DFT (r2SCAN) gives ordered W0.875Mo0.125 (space group Im-3m) a shear elastic modulus of 154 GPa and a Young's modulus of 397 GPa. r2SCAN+rVV10 gives Ag13Au3Te6S2 (space group R32) (spin polarisation off) a shear elastic modulus of 13.5 GPa and a Young's modulus of 37.6 GPa. r2SCAN+U predicts that NaFe4In2SbO12 (space group Pmma) has a shear elastic modulus of 71 GPa and a Young's modulus of 187 GPa. SCAN predicts that RhVO4 (rhodium orthovanadate) (space group Pnc2) has a shear elastic modulus of 91 GPa and a Young's modulus of 240 GPa. DFT (r2SCAN) predicts that Sr9Nb7O24 (space group R-3) has a shear elastic modulus of 75 GPa and a Young's modulus of 195 GPa. DFT (r2SCAN) predicts that Au3GaO4 (space group P-1) has a shear elastic modulus of 41 GPa and a Young's modulus of 112 GPa. DFT (r2SCAN) predicts that FeGaAl (space group Cm) has a shear elastic modulus of 74 GPa and a Young's modulus of 184 GPa. DFT (r2SCAN) gives HfVF6 (space group Fm-3m) a shear elastic modulus of 36 GPa and a Young's modulus of 94 GPa. r2SCAN+U gives CuAlO3 (space group Fddd) a shear elastic modulus of 103 GPa and a Young's modulus of 255 GPa. r2SCAN+rVV10 gives Bi2S6O21 (space group P-1) a shear elastic modulus of 20 GPa and a Young's modulus of 52 GPa. r2SCAN+U gives Cu3Ti2Ta2O12 (space group C2/m) a shear elastic modulus of 116 GPa and a Young's modulus of 299 GPa. DFT (r2SCAN) predicts that Cu5AuSnGe (space group Pmm2) has a shear elastic modulus of 37 GPa and a Young's modulus of 100 GPa.